Relaxed structures from a DFT study of Mg on Si's site at the perfect 60° dislocation in Si (Fd-3m)

They can include metastable forms and reference structures, such as a clean host or a free molecule. Learned potentials proposed many of the starting structures, and made any amorphous part.

The defect in the dipole's cell (MgSi575, charge +1), relaxed in r2SCAN:
576
Lattice="18.2425 -18.9558 -1.0481 21.6862 18.9558 0.6063 0 0 15.3992" pbc="T T T"
Si 17.629 -2.76 -0.061
Si 23.83 -0.42 -0.135
Si 25.961 0.437 -0.088
Si 19.807 -16.201 -0.008
Si 15.385 -15.424 0
Si 22.095 -15.403 0.011
Si 20.042 -6.727 0.048
Si 15.476 -3.596 0
Si 22.101 -3.569 -0.025
Si 24.311 -2.76 -0.004
Si 15.611 -13.08 0.106
Si 22.265 -13.036 0.062
Si 17.822 -12.255 0.069
Si 24.54 -12.275 0.109
Si 17.877 -9.894 0.093
Si 24.587 -9.883 0.108
Si 20.09 -9.092 0.074
Si 13.494 -6.834 0.133
Si 26.838 -6.666 0.132
Si 15.638 -5.95 0.077
Si 22.254 -5.935 0.053
Si 29.094 -3.269 0.134
Si 11.298 -3.173 0.135
Si 13.528 -9.154 0.157
Si 26.842 -9.085 0.172
Si 29.078 -5.755 0.208
Si 11.328 -9.889 0.323
Si 31.517 -2.606 0.34
Si 10.895 -0.924 0.326
Si 9.126 -6.143 0.467
Si 38.789 -0.425 0.499
Si 32.256 -0.291 0.459
Si 34.508 0.415 0.513
Si 6.912 -6.791 0.589
Si 9.144 -3.857 0.582
Si 34.813 2.763 0.625
Si 4.992 -2.74 0.749
Si 30.708 3.828 0.834
Si 33.001 6.76 0.853
Si 5.434 -0.405 0.961
Si 7.71 0.316 1.034
Si 1.138 0.41 0.962
Si 30.788 6.112 0.974
Si 8.401 2.624 1.131
Si 28.592 9.856 1.117
Si 28.598 3.073 1.318
Si 10.849 3.293 1.346
Si 10.844 5.745 1.301
Si 26.457 6.765 1.3
Si 13.088 9.061 1.323
Si 26.404 9.095 1.289
Si 24.304 13.067 1.342
Si 29.069 0.814 1.364
Si 17.685 5.912 1.445
Si 24.297 5.925 1.417
Si 13.1 6.635 1.369
Si 19.897 6.707 1.445
Si 19.84 9.072 1.407
Si 15.344 9.863 1.381
Si 22.052 9.876 1.38
Si 22.097 12.237 1.394
Si 15.386 12.26 1.373
Si 17.661 13.022 1.412
Si 24.461 15.419 1.413
Si 15.638 2.728 1.505
Si 17.851 3.547 1.53
Si 17.828 15.392 1.455
Si 20.115 16.187 1.467
Si 22.286 2.736 1.59
Si 24.423 3.574 1.558
Si 13.981 -0.452 1.675
Si 20.534 -0.42 1.749
Si 16.123 0.39 1.672
Si 22.71 0.394 1.77
Si 16.461 -16.23 1.909
Si 18.714 -15.4 1.91
Si 18.751 -3.57 1.882
Si 14.378 -2.803 1.919
Si 20.938 -2.768 1.878
Si 27.153 -0.319 1.883
Si 18.913 -13.041 1.983
Si 14.565 -12.26 2.045
Si 21.155 -12.242 1.986
Si 21.21 -9.874 1.999
Si 16.788 -9.098 2.024
Si 23.45 -9.088 2.022
Si 16.732 -6.744 2.004
Si 23.413 -6.709 1.99
Si 18.918 -5.931 1.964
Si 25.649 -5.9 2.031
Si 12.363 -3.903 2.04
Si 25.54 -3.517 1.952
Si 27.778 -2.625 2.02
Si 14.604 -9.924 2.079
Si 27.974 -9.924 2.116
Si 30.224 -6.626 2.141
Si 12.433 -6.186 2.11
Si 32.512 -5.875 2.243
Si 10.23 -9.163 2.285
Si 32.638 -3.483 2.266
Si 34.986 -2.755 2.338
Si 31.222 0.686 2.338
Si 10.227 -6.862 2.353
Si 35.506 -0.425 2.429
Si 37.766 0.38 2.442
Si 5.865 -5.963 2.535
Si 8.128 -2.946 2.539
Si 5.942 -3.635 2.641
Si 33.934 3.62 2.629
Si 31.736 2.942 2.688
Si 34.046 5.946 2.748
Si 10.85 -0.889 2.772
Si 2.186 -0.396 2.888
Si 4.473 0.41 2.927
Si 29.705 6.824 2.949
Si 8.57 -0.664 2.953
Si 4.944 2.747 2.985
Si 29.692 9.127 3.016
Si 7.295 3.468 3.056
Si 7.417 5.858 3.091
Si 27.551 6.011 3.223
Si 9.709 6.598 3.202
Si 11.964 9.9 3.231
Si 25.316 9.919 3.207
Si 25.349 12.25 3.247
Si 12.162 2.629 3.329
Si 14.294 5.878 3.317
Si 23.196 6.727 3.336
Si 16.486 9.072 3.316
Si 23.139 9.081 3.301
Si 18.725 9.858 3.332
Si 18.773 12.228 3.335
Si 21.014 13.027 3.329
Si 14.416 3.497 3.4
Si 27.646 3.679 3.353
Si 21.012 5.914 3.381
Si 16.531 6.691 3.359
Si 21.19 15.39 3.384
Si 23.433 16.221 3.364
Si 12.697 0.31 3.504
Si 18.99 2.747 3.493
Si 25.547 2.789 3.486
Si 21.169 3.555 3.491
Si 17.224 -0.421 3.642
Si 19.389 0.399 3.647
Si 23.894 -0.406 3.729
Si 19.791 -16.194 3.833
Si 15.486 -3.598 3.847
Si 22.105 -3.562 3.823
Si 11.223 -2.99 3.848
Si 17.635 -2.765 3.797
Si 24.322 -2.752 3.849
Si 26.046 0.477 3.771
Si 15.46 -15.432 3.868
Si 22.082 -15.394 3.855
Si 15.623 -13.077 3.95
Si 22.261 -13.029 3.911
Si 17.832 -12.253 3.919
Si 17.883 -9.891 3.943
Si 20.096 -9.088 3.923
Si 20.045 -6.722 3.895
Si 15.639 -5.953 3.933
Si 22.259 -5.929 3.901
Si 24.538 -12.268 3.956
Si 24.588 -9.876 3.957
Si 13.54 -9.178 4.037
Si 26.846 -9.08 4.021
Si 13.51 -6.868 4.038
Si 26.838 -6.656 3.978
Si 29.092 -5.771 4.043
Si 29.081 -3.322 3.992
Si 11.335 -9.901 4.178
Si 31.514 -2.654 4.188
Si 32.11 -0.33 4.245
Si 9.137 -6.089 4.304
Si 34.431 0.401 4.332
Si 6.923 -6.75 4.431
Si 9.139 -3.792 4.406
Si 38.804 -0.427 4.356
Si 34.926 2.732 4.513
Si 5.015 -2.741 4.61
Si 30.792 3.788 4.692
Si 33.011 6.747 4.709
Si 5.532 -0.416 4.849
Si 1.128 0.417 4.807
Si 30.799 6.084 4.831
Si 7.877 0.296 4.969
Si 8.431 2.631 4.99
Si 28.599 9.897 4.961
Si 26.431 6.852 5.108
Si 26.397 9.164 5.114
Si 10.862 3.301 5.204
Si 10.85 5.749 5.155
Si 13.104 6.635 5.222
Si 13.091 9.059 5.175
Si 15.346 9.862 5.231
Si 22.055 9.876 5.236
Si 22.1 12.239 5.248
Si 15.39 12.256 5.223
Si 24.311 13.06 5.198
Si 28.728 2.967 5.3
Si 17.686 5.91 5.303
Si 24.301 5.944 5.26
Si 19.901 6.705 5.305
Si 19.842 9.072 5.263
Si 17.665 13.018 5.262
Si 17.836 15.385 5.305
Si 24.475 15.418 5.274
Si 20.118 16.186 5.317
Si 15.632 2.731 5.368
Si 22.31 2.752 5.427
Si 17.854 3.544 5.407
Si 24.454 3.591 5.394
Si 13.851 -0.493 5.5
Si 16.021 0.382 5.512
Si 20.547 -0.414 5.587
Si 22.708 0.406 5.597
Si 18.761 -3.569 5.736
Si 20.946 -2.762 5.728
Si 27.24 -0.33 5.73
Si 16.496 -16.234 5.787
Si 18.737 -15.403 5.779
Si 18.916 -13.042 5.839
Si 21.157 -12.242 5.84
Si 23.414 -6.707 5.841
Si 18.93 -5.928 5.816
Si 12.292 -3.728 5.804
Si 25.54 -3.514 5.807
Si 14.381 -2.802 5.759
Si 14.594 -12.27 5.9
Si 14.629 -9.944 5.938
Si 21.211 -9.872 5.852
Si 16.8 -9.092 5.875
Si 23.452 -9.087 5.874
Si 16.746 -6.737 5.855
Si 12.389 -6.053 5.926
Si 25.65 -5.896 5.883
Si 27.789 -2.648 5.873
Si 27.973 -9.918 5.966
Si 30.228 -6.618 5.995
Si 10.242 -9.132 6.123
Si 32.519 -5.879 6.095
Si 32.642 -3.491 6.122
Si 10.223 -6.831 6.192
Si 34.988 -2.761 6.185
Si 31.379 0.647 6.227
Si 35.477 -0.426 6.251
Si 37.756 0.381 6.282
Si 5.882 -5.943 6.389
Si 8.191 -2.94 6.413
Si 29.098 0.881 6.402
Si 5.985 -3.615 6.503
Si 31.842 2.936 6.529
Si 34.018 3.63 6.481
Si 34.076 5.956 6.599
Si 2.164 -0.392 6.722
Si 4.432 0.419 6.739
Si 4.935 2.752 6.825
Si 29.715 6.865 6.78
Si 8.772 -0.715 6.91
Si 7.289 3.482 6.895
Si 7.414 5.868 6.936
Si 29.704 9.163 6.852
Si 27.514 6.185 7.034
Si 9.707 6.604 7.05
Si 27.588 3.906 7.086
Si 11.964 9.903 7.08
Si 25.333 9.914 7.075
Si 25.366 12.252 7.107
Si 12.158 2.6 7.187
Si 14.29 5.872 7.17
Si 21.036 5.915 7.238
Si 16.525 6.69 7.211
Si 23.22 6.729 7.195
Si 16.482 9.071 7.168
Si 23.152 9.085 7.157
Si 18.722 9.859 7.184
Si 18.77 12.229 7.188
Si 21.01 13.028 7.18
Si 21.182 15.39 7.235
Si 23.42 16.223 7.208
Si 25.591 2.798 7.314
Si 14.402 3.488 7.254
Si 12.76 0.288 7.428
Si 19.05 2.757 7.359
Si 21.254 3.559 7.37
Si 17.232 -0.409 7.463
Si 19.413 0.405 7.486
Si 17.632 -2.753 7.64
Si 23.835 -0.401 7.555
Si 25.975 0.445 7.565
Si 19.805 -16.2 7.7
Si 15.469 -15.434 7.74
Si 22.094 -15.401 7.715
Si 20.048 -6.72 7.749
Si 15.48 -3.588 7.702
Si 22.109 -3.557 7.674
Si 24.32 -2.74 7.699
Si 15.629 -13.082 7.814
Si 22.266 -13.033 7.765
Si 17.835 -12.25 7.774
Si 24.542 -12.271 7.81
Si 17.885 -9.889 7.796
Si 24.591 -9.875 7.809
Si 20.097 -9.084 7.777
Si 13.503 -6.821 7.832
Si 26.842 -6.65 7.831
Si 15.645 -5.941 7.777
Si 22.261 -5.924 7.753
Si 29.096 -3.309 7.849
Si 11.302 -3.165 7.835
Si 13.544 -9.14 7.855
Si 26.848 -9.077 7.873
Si 29.096 -5.763 7.898
Si 11.345 -9.865 8.018
Si 31.538 -2.644 8.045
Si 10.895 -0.917 8.026
Si 32.23 -0.338 8.143
Si 9.131 -6.127 8.166
Si 38.79 -0.424 8.213
Si 34.501 0.392 8.208
Si 6.914 -6.758 8.285
Si 9.147 -3.845 8.281
Si 4.993 -2.74 8.448
Si 34.937 2.729 8.386
Si 30.84 3.856 8.455
Si 33.03 6.786 8.543
Si 5.433 -0.405 8.661
Si 7.708 0.316 8.732
Si 1.139 0.41 8.669
Si 30.82 6.142 8.659
Si 29.056 0.939 8.85
Si 8.395 2.624 8.829
Si 28.598 9.898 8.808
Si 28.7 3.203 8.96
Si 10.844 3.293 9.044
Si 10.842 5.745 9
Si 26.46 6.836 9.014
Si 13.088 9.061 9.025
Si 26.409 9.152 8.998
Si 24.306 13.065 9.044
Si 17.689 5.916 9.149
Si 24.331 5.939 9.125
Si 13.098 6.636 9.07
Si 19.902 6.71 9.15
Si 19.842 9.075 9.11
Si 15.345 9.862 9.084
Si 22.054 9.879 9.083
Si 22.098 12.239 9.096
Si 15.388 12.257 9.081
Si 17.663 13.021 9.116
Si 24.462 15.419 9.114
Si 15.639 2.731 9.21
Si 17.852 3.55 9.24
Si 17.829 15.39 9.164
Si 20.115 16.188 9.172
Si 22.444 2.768 9.325
Si 24.639 3.603 9.306
Si 13.982 -0.446 9.377
Si 16.123 0.395 9.377
Si 20.568 -0.398 9.456
Si 27.217 -0.283 9.503
Si 22.757 0.414 9.482
Si 18.733 -15.4 9.636
Si 18.762 -3.558 9.581
Si 14.383 -2.795 9.621
Si 20.949 -2.75 9.577
Si 16.489 -16.236 9.658
Si 18.919 -13.039 9.691
Si 14.571 -12.256 9.745
Si 21.16 -12.237 9.69
Si 21.216 -9.868 9.702
Si 16.792 -9.093 9.726
Si 23.455 -9.079 9.724
Si 16.739 -6.738 9.704
Si 23.422 -6.697 9.69
Si 18.925 -5.921 9.665
Si 25.658 -5.881 9.734
Si 12.369 -3.891 9.74
Si 25.552 -3.493 9.654
Si 27.795 -2.606 9.714
Si 14.607 -9.919 9.78
Si 27.972 -9.923 9.817
Si 12.445 -6.17 9.809
Si 30.224 -6.619 9.852
Si 10.252 -9.127 9.978
Si 32.513 -5.876 9.953
Si 32.628 -3.487 9.991
Si 34.978 -2.759 10.047
Si 31.174 0.711 9.953
Si 10.241 -6.833 10.053
Si 35.48 -0.426 10.142
Si 5.866 -5.956 10.241
Si 8.129 -2.943 10.241
Si 37.752 0.38 10.152
Si 5.942 -3.63 10.343
Si 31.757 2.946 10.331
Si 33.956 3.628 10.322
Si 34.051 5.953 10.439
Si 10.848 -0.887 10.472
Si 2.189 -0.398 10.593
Si 4.475 0.408 10.63
Si 29.741 6.922 10.619
Si 8.569 -0.661 10.654
Si 4.945 2.745 10.688
Si 29.713 9.206 10.705
Si 7.294 3.467 10.757
Si 7.417 5.857 10.792
Si 27.598 6.126 10.923
Si 9.708 6.598 10.901
Si 11.961 9.902 10.931
Si 25.319 9.928 10.926
Si 12.155 2.63 11.026
Si 14.292 5.879 11.016
Si 23.211 6.726 11.04
Si 16.484 9.073 11.019
Si 23.144 9.081 11.002
Si 18.724 9.86 11.033
Si 18.773 12.229 11.039
Si 25.349 12.257 10.957
Si 21.014 13.029 11.031
Si 14.407 3.497 11.096
Si 28.075 3.857 11.092
Si 21.025 5.916 11.081
Si 16.528 6.693 11.058
Si 21.19 15.39 11.087
Si 23.434 16.219 11.066
Si 12.694 0.312 11.204
Si 19.024 2.75 11.182
Si 21.216 3.558 11.179
Si 17.233 -0.42 11.341
Si 19.401 0.401 11.346
Si 25.896 2.874 11.283
Si 23.979 -0.356 11.432
Si 19.806 -16.197 11.549
Si 15.486 -3.602 11.547
Si 22.122 -3.535 11.519
Si 11.222 -2.988 11.549
Si 17.636 -2.765 11.497
Si 24.343 -2.72 11.549
Si 26.172 0.525 11.453
Si 15.424 -15.428 11.588
Si 22.091 -15.395 11.563
Si 22.265 -13.03 11.613
Si 17.829 -12.25 11.622
Si 17.884 -9.887 11.644
Si 20.098 -9.08 11.624
Si 20.055 -6.71 11.594
Si 15.634 -5.96 11.633
Si 22.271 -5.91 11.6
Si 15.616 -13.075 11.654
Si 24.54 -12.268 11.656
Si 24.589 -9.877 11.657
Si 13.521 -9.195 11.735
Si 26.846 -9.08 11.721
Si 13.502 -6.879 11.737
Si 26.835 -6.657 11.682
Si 29.07 -3.315 11.693
Si 29.083 -5.764 11.751
Si 11.308 -9.921 11.871
Si 31.485 -2.628 11.897
Si 32.023 -0.286 11.928
Si 9.139 -6.086 12.007
Si 34.369 0.419 12.025
Si 6.924 -6.746 12.137
Si 9.138 -3.79 12.109
Si 38.799 -0.43 12.06
Si 30.452 3.794 12.106
Si 34.87 2.744 12.234
Si 5.017 -2.743 12.315
Si 32.979 6.717 12.395
Si 1.126 0.416 12.509
Si 30.747 6.074 12.502
Si 5.535 -0.418 12.552
Si 7.879 0.295 12.671
Si 8.432 2.63 12.691
Si 28.602 9.904 12.667
Si 26.454 6.84 12.842
Si 26.407 9.155 12.828
Si 10.861 3.301 12.903
Si 10.849 5.749 12.855
Si 13.101 6.638 12.92
Si 13.088 9.062 12.876
Si 15.344 9.863 12.934
Si 22.054 9.876 12.933
Si 22.1 12.238 12.947
Si 15.386 12.257 12.933
Si 24.311 13.062 12.905
Si 17.683 5.909 12.997
Si 24.32 5.94 12.961
Si 19.898 6.705 12.998
Si 19.841 9.071 12.96
Si 17.662 13.018 12.966
Si 17.83 15.385 13.012
Si 24.477 15.418 12.977
Si 20.114 16.184 13.019
Si 15.626 2.727 13.053
Si 22.369 2.757 13.099
Si 17.847 3.541 13.082
Si 24.536 3.589 13.09
Si 13.848 -0.499 13.197
Si 16.018 0.378 13.206
Si 20.571 -0.409 13.278
Si 22.743 0.412 13.293
Mg 28.736 2.028 13.295
Si 18.764 -3.568 13.433
Si 20.951 -2.759 13.426
Si 16.477 -16.231 13.489
Si 18.725 -15.404 13.479
Si 18.912 -13.044 13.538
Si 21.153 -12.245 13.539
Si 23.407 -6.718 13.54
Si 18.929 -5.929 13.514
Si 12.288 -3.738 13.503
Si 25.52 -3.542 13.499
Si 14.377 -2.809 13.457
Si 27.245 -0.334 13.484
Si 14.563 -12.282 13.595
Si 14.611 -9.954 13.636
Si 21.207 -9.878 13.551
Si 16.788 -9.099 13.574
Si 23.445 -9.095 13.573
Si 16.742 -6.742 13.553
Si 12.381 -6.065 13.626
Si 25.639 -5.918 13.588
Si 27.755 -2.664 13.565
Si 27.974 -9.919 13.667
Si 30.216 -6.612 13.708
Si 10.226 -9.156 13.825
Si 32.505 -5.863 13.796
Si 32.627 -3.467 13.826
Si 10.215 -6.851 13.892
Si 34.975 -2.748 13.884
Si 35.447 -0.412 13.939
Si 31.31 0.671 13.945
Si 37.736 0.384 13.974
Si 5.883 -5.951 14.098
Si 8.189 -2.943 14.116
Si 31.488 2.995 14.134
Si 33.778 3.638 14.115
Si 5.986 -3.622 14.208
Si 34.032 5.945 14.296
Si 2.167 -0.393 14.42
Si 4.436 0.42 14.438
Si 4.945 2.751 14.528
Si 29.685 6.818 14.482
Si 8.772 -0.719 14.612
Si 7.296 3.482 14.597
Si 7.416 5.867 14.637
Si 29.689 9.125 14.552
Si 29.326 -0.23 14.654
Si 27.519 6.037 14.736
Si 9.709 6.605 14.75
Si 27.574 3.731 14.776
Si 11.962 9.909 14.78
Si 25.334 9.905 14.781
Si 25.366 12.244 14.81
Si 12.159 2.597 14.884
Si 14.404 3.486 14.947
Si 14.288 5.871 14.867
Si 21.026 5.913 14.928
Si 16.524 6.687 14.907
Si 23.212 6.727 14.886
Si 16.482 9.068 14.866
Si 23.148 9.082 14.85
Si 18.72 9.856 14.882
Si 18.769 12.226 14.887
Si 21.009 13.025 14.879
Si 21.183 15.386 14.933
Si 23.42 16.224 14.907
Si 19.025 2.749 15.024
Si 21.219 3.552 15.017
Si 12.759 0.283 15.126
Si 25.529 2.782 15.071
Si 17.227 -0.416 15.153
Si 19.408 0.399 15.171
